Calculated properties

## second intermediate in the aqueous cleavage of the Sn-O bond of SnF3-OSi(OH)3 (a cluster model of a silicate of Sn) by HF with H3O⁺, 3 further explicit waters, etchant at 1 mol/L, its parts already together, a path on which the metal first binds the new group; at this point: with the bond whole and a new group other than water on the metal
ωB97M-V/SMD//B3LYP-D4 results
Wiberg bond order (WBO) of the tin–oxygen bond to the leaving group: 0.35
IAO atomic charge at the Sn centre: 2.15 e
intrinsic atomic orbital (IAO) charge of the departing oxygen: -0.86 e

## HfC (Fm-3m, #225), zinc diffusing by the vacancy mechanism, on the C sublattice, in a pair with one C vacancy
r2SCAN meta-GGA results
remark: not checked against measurements
solute–vacancy binding energy (positive = attractive): 0.13 eV

## amorphous indium-gallium oxide (1:5 In:Ga), O atom (bonded to 1 In and 3 Ga; to 1 In and 2 Ga without the defect; 2.46 Å from the defect) at interstitial H (charge -1; as H on metal; nearest metals Ga at 1.9 Å, In at 1.9 Å, Ga at 3.0 Å, Ga at 3.2 Å and Ga at 3.5 Å)
LAK on r2SCAN geometries results
remark: such values missed their lab check; a learned potential made the glass; usually not the lowest form at this charge
¹⁷O QCC (C_Q): 4.35 MHz

## C (Fd-3m, #227), He interstitial at the 30° Shockley partial dislocation, Burgers vector 1/6⟨112⟩, line along ⟨110⟩, glide plane (111), core structure: glide set, with its core atoms paired along the line, one defect per 10.1 Å of line
HSE06 on r2SCAN geometries results
remark: not checked against measurements
ground-state charge of the core-segregated defect with E_F at the middle of the band gap: 0.00 e
most stable charge state in the bulk with the Fermi level at mid-gap: 0.00 e

## alpha-Al2O3, cobalt at an interstitial site, charge +2, spin 3/2, about Ci symmetry, nucleus: Co with 6 O at 1.98 to 1.99 Å and 2 Al at 2.25 Å, part of the defect and with the most spin
PBEsol on HSE06 geometries results
site spin magnetisation (Voronoi-cell integration): 2.422 electrons

## the reaction SiCl4* → SiCl3* + Cl* on Si-terminated Mo3Si(110) precovered with 5.9 Si per nm², 1.35 nm² cell
r2SCAN+rVV10//rev-vdW-DF2 results
remark: not checked against measurements
reaction energy at infinite separation of the adsorbed species: 0.19 eV

## RuSi (Pm-3m, #221), gallium diffusing by the vacancy mechanism, on the Ru sublattice, in a pair with one Ru vacancy
r2SCAN meta-GGA results
remark: this method missed its lab check; may not be converged with the cell's size
diffusion activation energy at constant vacancy concentration: 3.31 eV

## α-quartz SiO2, hafnium–fluorine defect pair (Hf_Si–F_O), M_tot = 1 μ_B at q = 0, M_tot = 0 μ_B at q = -1, metastable state at q = -1
r2SCAN meta-GGA results
remark: it has rearranged away from the named sites; one charge is never the lowest (negative U); such values missed their lab check
Franck–Condon relaxation energy in charge state 0 after a vertical transition from charge state -1: 1.72 eV
Franck–Condon relaxation energy in charge state -1 after a vertical transition from charge state 0: 1.94 eV

## gas-phase abstraction pathway from Ta(CH3O)5 + Cl to Ta(CH3O)4(HCHO) + HCl
ωB97X-D3(BJ) results
entropy of reaction at 298 K and 1 bar: 29.2 J/(mol K)
ZPE correction to ΔH_rxn: -20.3 kJ/mol

## the aqueous cleavage of the Si-O bond of Si(OH)F2-OSi(OH)3 (a cluster model of SiO2) by HO2⁻ (keeping its O-O bond), 3 further explicit waters, etchant at 1 mol/L, associative path
ωB97M-V/SMD//B3LYP-D4 results
remark: this method missed its lab check
electronic complexation energy (reactant complex minus separated reactants): -121.9 kJ/mol
electronic energy of the first saddle point (Si–O bond making with H transfer) relative to the separated-reactant asymptote: -70.3 kJ/mol
first-intermediate (adduct) electronic energy relative to the free reactants: -124.7 kJ/mol
E_elec of the Si–O bond-forming transition state TS2 relative to the sum of the isolated reactant energies: -89.5 kJ/mol
relative electronic energy of the second intermediate (adduct, separated reactants set to zero): -100.2 kJ/mol
electronic energy of TS3 (3 H transfers) relative to the separated reactants: -65.0 kJ/mol

## gaseous Pt(N(CH3)2)F5
PBE0-D3(BJ)//ωB97X-D3(BJ) results
remark: spin-contaminated; a species has a lower, rearranged form; strong spin-orbit coupling is left out
triplet energy relative to the singlet state: 13.6 kJ/mol

## Ta2N (P-31m, #162), boron hopping between interstitial positions, B on a N site with the N atom pushed out at rest, highest saddle for 3D diffusion, B coordinated by 5 Ta, host N displaced from lattice sites
r2SCAN meta-GGA results
shortest boron-tantalum distance: 2.01 Å
distance from B to the nearest ideal N lattice site (vacant): 1.46 Å
jump length of B: 2.23 Å

## AlN, silicon–lithium defect pair (Si_Al–Li_Al), charge -1, atom: Si with 4 N at 1.70 to 1.80 Å, part of the defect
r2SCAN meta-GGA results
ground-state Bader charge of Si: 3.02 e

## the gas-phase dissociative electron attachment e⁻ + AsMe2(NEt2) → AsMe(NEt2) + CH3⁻
r2SCAN-D4//ωB97X-D3(BJ) results
remark: not checked against measurements
0 K thermochemical threshold energy: 2.44 eV

## Mo (Im-3m, #229), Cl–Cl solute pair (both atoms on Mo lattice sites), 108-site supercell, r = 4.46 Å, lattice-site spacing 4.46 Å, no neighbours of the host in common
RPBE on rescaled r2SCAN geometries results
remark: the same calculation in r2SCAN missed its lab check on indium's pairs in Cu and Ag; may not be converged with the k-mesh
E_b (positive if bound): 0.008 eV

## amorphous In-Ga-Zn-O (In:Ga:Zn = 1:4:1), Ga atom (neighbours O at 1.88, 1.90, 1.94 and 2.34 Å; nearest metal Zn at 2.84 Å; 1.65 Å from the defect) with the most spin in its sphere at an O vacancy (charge +1; the missing O was bonded to 2 Ga and 1 Zn; nearest metals Ga at 1.7 Å, Zn at 1.7 Å, Ga at 2.9 Å, Ga at 3.1 Å and Ga at 3.3 Å)
HSE06 on r2SCAN geometries results
remark: a learned potential made the glass; this form is never the stable one in HSE06
site-projected s spin magnetisation (PAW sphere): 0.129 electrons
p-projected spin density integrated over the atomic PAW sphere: 0.094 electrons
d contribution to the atomic spin moment inside the PAW sphere: 0.006 electrons